{"formula": "(1 1 0)-oriented FeCo2 surface", "sg": "C2/m, no. 12", "case": "t_film = 13.6 Å", "xc": "EAM (force field)", "surface formation energy [J/m²]": 2.08}
{"formula": "(1 0 0)-oriented Cs2RhF4Cl2 surface", "sg": "I4/mmm, no. 139", "case": "t_film = 10.4 Å", "xc": "DFT (r2SCAN)", "surface formation energy [J/m²]": 0.16}
{"formula": "Y2TeS", "sg": "R3m", "case": "(11-20) surface, 4.0 Å film", "xc": "hybrid DFT (HSE06)", "remark": "doubtful: it includes the strain energy of another functional's geometry", "surface formation energy [J/m²]": 0.83}
{"formula": "D022 VPd3", "sg": "I4/mmm", "case": "(100) surface, 7.6 Å film", "xc": "PET-OMat-S (machine-learned potential)", "remark": "not the ground state", "surface formation energy [J/m²]": 1.83}
{"formula": "(1 0 0)-oriented Ca2ScCu9 surface", "sg": "C2/m, no. 12", "case": "t_film = 8.2 Å", "xc": "vdW-DF2", "remark": "doubtful: it includes the strain energy of another functional's geometry", "surface formation energy [J/m²]": 0.61}
{"formula": "(1 0 0)-oriented YCuOSe surface", "sg": "P4/nmm, no. 129", "case": "t_film = 9.6 Å", "xc": "DFT (r2SCAN)", "surface formation energy [J/m²]": 0.99}
{"formula": "(11-20)-oriented Li2SrSe2 surface", "sg": "P-3m1, no. 164", "case": "t_film = 12.9 Å", "xc": "TPSS", "remark": "doubtful: it includes the strain energy of another functional's geometry", "surface formation energy [J/m²]": 0.54}
{"formula": "Mg3ZnIn2", "sg": "P4/mmm", "case": "(110) surface, 8.9 Å film", "xc": "MACE-MPA-0 (machine-learned potential)", "surface formation energy [J/m²]": 0.56}